Within OFR2, a neutral As interstitial in Sc4As3S in Cmmm (32-atom cell) is found to have a density of states within about 0.4 eV of the Fermi level of 0.251 states/eV per atom.
The point defect S_F in strontium monofluorophosphate in P2_1/c (1 out of 4) was studied in DFT-r2SCAN, where its substitution energy equals 5.55 eV.
Within HSE03, Ta2NbW5Ge2Si14 in Amm2 (close pair) (remark: doubtful: it includes the strain energy of another functional's geometry) is found to have an interaction energy of the pair (negative for attraction) of 0.032 eV.
Within DFT-r2SCAN, Mn substituting for Ta in TaV5Rh2 in P-4m2 (1 in 4) (remark: doubtful) is found to have a density of states within about 0.4 eV of the Fermi level of 0.892 states/eV per atom, a spin polarisation near the Fermi level of 0.63 %, a net spin moment of the cell of 1.475 μB and a largest spin moment on one atom of 2.783 μB.
Within DFT-HSE06, Ga6NSb3As2 in Pm is found to have a theoretical band gap of 0.00 eV.
Within RPA@r2SCAN, MoWPt4 in P6/mmm is found to have an energy of mixing from MoPt2 and WPt2 in the P6/mmm structure of 7.568 meV/atom.
P substituting for O in Cs2RbOCl in Cmcm (1 in 6) was studied in DFT-r2SCAN, where its net spin moment of the cell equals 1 μB.
Within DFT-HSE06, the point defect Si_Ga in Ba2Au6ZnGa in R-3m (1 out of 4) is found to have a density of states within about 0.4 eV of the Fermi level of 0.373 states/eV per atom.
Within DFT-r2SCAN, BaPtAl6 in P4/mmm is found to have a density of states within about 0.4 eV of the Fermi level of 0.264 states/eV per atom.
Within SOGGA, a (1 0 0)-oriented Co3NiSiGe surface in Pmn2_1 (5.5 Å slab) is found to have a work function of 4.86 eV.
Within vdW-DF-C09, the point defect v_O^{0} (site 1 of 3) in strontium pyroantimonate in Imma (44-atom supercell, elemental reference states) (remark: doubtful: it includes the strain energy of another functional's geometry) is found to have a formation energy of 3.67 eV.
The (0001) surface of BeO in P63/m (8.3 Å film) was studied in DFT (LDA) (remark: doubtful: it includes the strain energy of another functional's geometry), where its surface energy equals 1.49 J/m².
Within BLYP, CuPtSb in F-43m is found to have a theoretical band gap of 0.00 eV.
A two-dimensional crystal of Pd3V2S8 was studied in HISS, where its electron affinity equals 4.85 eV.
Within DFT-r2SCAN, ScRhAu2 in I-4m2 is found to have a density of states within about 0.2 eV of the Fermi level of 0.401 states/eV per atom and a mean Fermi velocity of 5.184 10⁵ m/s.
Ca3Pt3NiPd2Ge6 in F222 was studied in DFT-r2SCAN (remark: doubtful: the cell and its end members may not have kept one structure), where its energy of mixing from CaPtPdGe2 and CaPtNiGe2 in the I-4m2 structure equals -6.282 meV/atom.
Within DFT-PBEsol, the point defect v_Tl^{0} in thallium arsenic selenide in R3m (28-atom supercell, elemental reference states) is found to have a formation energy of 1.22 eV.
Within HSE12s, the point defect Ga_In in Pt9ZnIn2 in P4/mmm (1 out of 4) is found to have a density of states within about 0.4 eV of the Fermi level of 0.551 states/eV per atom.
Within HISS, a (0 1 0)-oriented IrPtGe2 surface in P2_1/m (7.4 Å slab) is found to have a density of states within about 0.2 eV of the Fermi level of 0.344 states/eV per atom.
Within DFT-r2SCAN, a (1 0 0)-oriented CsCuCoS2 surface in I-4m2 (7.7 Å slab) (remark: doubtful) is found to have a net magnetic moment of 0.45 μB per atom.
Within PET-OMat-S (machine-learned potential), La2AsBi in R-3m is found to have a lowest optical phonon at the zone centre (negative if imaginary) of 83.93 cm⁻¹.
a (1 0 1)-oriented Ba4AgIn surface in P4/mmm (7.9 Å slab) was studied in rev-vdW-DF2, where its theoretical band gap equals 0.00 eV.
Within DFT-HSE06, a (100) slab of Ba3Pd7In2 (thickness t ≈ 14 Å (ordered-cell indices), Ga substitution at the outermost In sites) (remark: doubtful: a label or description may not fit the structure that was computed) is found to have a work function of 3.25 eV.
Within DFT-PBEsol, the point defect Zn_Pd (next to 4 Co, 4 Fe and 4 Pd) in Fe2Co2Pd3Ni in P2/m (1 out of 12) is found to have a lattice constant a of 4.524 Å, a lattice constant b of 2.587 Å, a lattice constant c of 8.558 Å, a mean distance from the doped site to its 12 nearest neighbours of 2.616 Å and a change in volume per atom of -0.510 %.